Computed values

the reaction Al(CH3)3* + RuF5* → Al(CH3)3F* + RuF4* on Ru(0001)
functional: rev-vdW-DF2
remark: this method missed its lab check; a lower path, on which other bonds change too, may exist; no saddle, as the path falls straight to the products; further bonds break past the saddle
energy barrier of the proposed pathway from the isolated adsorbed reactants: 0.25 eV